Calculated properties

| formula | method | interfacial distance [Å] |
|---|---|---|
| tantalum(110)/titanium monosilicide (110) interface | r2SCAN+rVV10 | 1.71 |
| ruthenium(0001)/β-silicon nitride-structured silicon nitride (10−10) interface | r2SCAN+rVV10 | 1.93 |
| RuAl(110) on LaAlO3(10−10) (rhombohedral perovskite structure) | r2SCAN+rVV10 | 1.53 |
| rhenium(0001)/ZrO2-terminated barium zirconate (001) interface | r2SCAN+rVV10 | 2.27 |
| Pd(111) on Al-ended Ta2AlC(0001) (211 MAX structure) | r2SCAN+rVV10 | 2.04 |
| indium(101)/polar orthorhombic hafnia-structured zirconia(100) interface | r2SCAN+rVV10 | 2.28 |
| palladium(001)/yttrium oxide (110) interface | r2SCAN+rVV10 | 2.19 |
| Rh(001) on CaZrO3(001) (orthorhombic perovskite structure) | r2SCAN+rVV10 | 1.67 |
| Pb(111) on Zr-ended CaZrO3(010) (orthorhombic perovskite structure) | r2SCAN+rVV10 | 2.64 |
| Cu3Au(111) on GaN(11−20) (wurtzite structure) | r2SCAN+rVV10 | 2.07 |
| iron(110)/lanthanum scandate (010) interface | r2SCAN+rVV10 | 1.67 |
| silver(111)/aluminum phosphate (10−12) interface | r2SCAN+rVV10 | 2.64 |
| vanadium(110)/lithium chloride (110) interface | r2SCAN+rVV10 | 2.20 |
| chromium(110)/lithium gallate (100) interface | r2SCAN+rVV10 | 1.64 |
| Cu(111) on La2O3(0001) (A-type sesquioxide structure) | r2SCAN+rVV10 | 2.00 |
| Ir(001) on LiNbO3(11−20) (lithium niobate structure) | r2SCAN+rVV10 | 1.51 |
| titanium(0001)/tantalum hemicarbide (01−12) interface | r2SCAN+rVV10 | 1.78 |
| strontium(001)/BaO-terminated barium zirconate (001) interface | r2SCAN+rVV10 | 2.48 |
| potassium(110)/layered boron nitride-structured boron nitride (0001) interface | r2SCAN+rVV10 | 4.06 |
| TiN(001) on HfO2(001) (tetragonal zirconia structure) | r2SCAN+rVV10 | 2.19 |
| Pt(001) on YPO4(100) (zircon structure) | r2SCAN+rVV10 | 1.96 |
| CoAl(110) on NaF(001) (rock salt structure) | r2SCAN+rVV10 | 2.27 |
| Cr(110) on SnO(001) (litharge structure) | r2SCAN+rVV10 | 2.43 |
| titanium nitride (001)/yttrium oxide (110) interface | r2SCAN+rVV10 | 2.19 |
| cobalt aluminide (110)/yttrium oxyfluoride (0001) interface | r2SCAN+rVV10 | 2.32 |
| Ga(010) on BaF2(111) (fluorite structure) | r2SCAN+rVV10 | 1.67 |
| cobalt(0001)/brookite-structured titanium dioxide (110) interface | r2SCAN+rVV10 | 1.54 |
| cobalt(0001)/yttrium disilicate (110) interface | r2SCAN+rVV10 | 2.17 |
| tantalum(110)/calcium fluoride (111) interface | r2SCAN+rVV10 | 2.31 |
| rhenium(0001)/nickel disilicide (110) interface | r2SCAN+rVV10 | 2.06 |
| nickel(111)/barium sulfate (001) interface | r2SCAN+rVV10 | 2.15 |
| RuAl(110) on V-ended V2AlC(0001) (211 MAX structure) | r2SCAN+rVV10 | 2.24 |